compound; symmetry; system; functional; remark; result
CePd2Al2In6; C2/m; -; DFT-r2SCAN; -; heat of formation -0.44 eV/atom
ordered ZnS0.8Te0.2; I-4; neutral Va(Zn) (next to 3 S and 1 Te), calculated in a cell of 30 atoms; DFT-r2SCAN; -; "calculated max. energy gap near EF 2.378 eV; calculated electronic gap between occupied and empty levels 0.000 eV"
Pd4Pt4Zn3; Cm; -; DFT-r2SCAN; -; "theoretical density 14.38 g/cc; average distance from each atom to its closest neighbor 2.702 Å; a-axis lattice constant 8.717 Å; b-axis lattice constant 3.845 Å; lattice parameter c 10.05 Å; angle β between the conventional lattice vectors a and c 106.0 °"
olivine manganese(III) orthophosphate; -; -; DFT-r2SCAN; not the ground state; maximum spin magnetic moment on a single atom 3.432 μB
Ba4Ga2O; P2_1/m; -; DFT-r2SCAN; -; N(E) within ~0.4 eV of EF 0.709 states/eV per atom
LiSbS; P2_1/m; Bi(S), 1-in-8 replacement; DFT-r2SCAN; -; substitution energy 3.15 eV
Ta8Pd; I4/mmm; -; EAM (force field); without LO-TO splitting; highest-frequency Γ mode without LO–TO splitting 155 cm-1
Ti4BN2; Cmcm; S(B), 1-in-6 replacement; HISS; -; N(E) within ~0.4 eV of EF 0.261 states/eV per atom